Calculated properties

compound & symmetry & system & functional & remark & result \\
\hline
Ru2Al3 & I4/mmm & Ga substituting for Al (next to 9 Al and 5 Ru), 6.67% Ga & PBE & - & length of lattice vector a 3.102 angstrom; c lattice constant 14.35 angstrom; ⟨d⟩ from the doped site to its 14 NNs 2.794 angstrom; relative change in mean atomic volume 0.131 % \\
copper(I) chloride-IV & - & Br at the Cl position, on 1 of 16 sublattice sites & LDA & - & length of lattice vector a 6.365 angstrom; ⟨d⟩ from the doped site to its 4 NNs 2.419 angstrom; relative change in mean atomic volume 1.061 % \\
InBr & Cmcm & Cd substituting for In, 1 in 12 & PBE & - & length of lattice vector a 4.663 angstrom; lattice constant b 12.59 angstrom; c lattice constant 4.516 angstrom; ⟨d⟩ from the doped site to its 5 NNs 3.169 angstrom; relative change in mean atomic volume -3.186 % \\
cubic strontium titanate & - & Pb at the Sr position, on 1 of 7 sublattice sites & PBE & - & length of lattice vector a 3.945 angstrom; ⟨d⟩ from the doped site to its 12 NNs 2.811 angstrom; relative change in mean atomic volume 0.307 % \\
ordered Mg₀.₄Cd₀.₆Te & Cm, monoclinic & Hg at the Cd position (site 2 of 3), on 1 of 9 sublattice sites & PBEsol & - & length of lattice vector a 7.938 angstrom; lattice constant b 4.583 angstrom; c lattice constant 18.82 angstrom; ⟨d⟩ from the doped site to its 4 NNs 2.820 angstrom; relative change in mean atomic volume 0.068 % \\
tungsten ditelluride & - & 2D sheet & LDA & - & length of lattice vector a 3.443 angstrom; lattice constant b 6.192 angstrom; mean nearest-neighbor separation 2.725 angstrom; z_max − z_min of the atomic positions 4.166 angstrom; average distance from Te to its 3 nearest neighbors 2.746 angstrom \\
ordered Ta₀.₅Nb₀.₅C & P6̄, hexagonal & N at the C position (next to 3 Nb and 2 Ta), x_N = 5.56% & r2SCAN & doubtful: the cells may differ in a second way, such as a distortion that only some of them made, so their differences needn't come from the stated change & length of lattice vector a 5.309 angstrom; c lattice constant 5.986 angstrom; ⟨d⟩ from the doped site to its 5 NNs 2.176 angstrom; relative change in mean atomic volume -0.294 % \\
ZrTiGe₂Si₂ & F222, orthorhombic & - & PBE & - & length of lattice vector a 5.068 angstrom; lattice constant b 8.679 angstrom; c lattice constant 8.936 angstrom; mass density 5.755 g cm⁻³; mean nearest-neighbor separation 2.658 angstrom; shortest interatomic distance 2.647 angstrom \\